DFT results

* C2NbSi2TiZr2 [Pmm2]: DFT (r2SCAN) volume per atom 15.4 Å³ per atom